Calculated properties

| Crystal | System | Method | Remark | Result |
|---|---|---|---|---|
| 4H-silicon carbide | (Mg_Si–Al_Si) defect complex, 4H polytype, charge 0, spin 3/2, on the hexagonal site of Si and the quasi-cubic site of Si, about Cs symmetry, nucleus: C with 3 Si at 1.86 to 1.87 Å and 1 Mg at 2.12 Å, 3.53 Å from the atom with the most spin | DD-PBE0 on HSE06 geometries | - | isotropic ¹³C hyperfine coupling constant 11.0 MHz; dipolar ¹³C hyperfine coupling constant T (A∥ = a_iso + 2T) 14.0 MHz; Voronoi atomic spin population ρ 0.453 electrons |
| Ru deposition on an Ru(0001) substrate by thermal ALD with sequential exposures to Ru(MeNC(Me)NMe)2(CO)₂ and (CH₃)₂NNH₂ | doses: 10 Pa for 2 s then 100 Pa for 10 s, with 5 s purges, Me-amd: N,N'-dimethylacetamidinate | a mean-field microkinetic model on rev-vdW-DF2 (worse than guessing on published processes) | this model missed its lab check; the precursor already loosens a ligand as it lands; the model has no sink for the precursor's carbon, so any that stays limits growth; self-limited growth, with solid C favoured | net growth per cycle of ruthenium at a deposition temperature of 300 °C 0.20 atoms/nm² |